{"compound": "NbSe2Te2Zr", "space_group": "P2/m, no. 10", "method": "HSE12", "density of states within about 0.2 eV of the Fermi energy [states/eV per atom]": 0.380}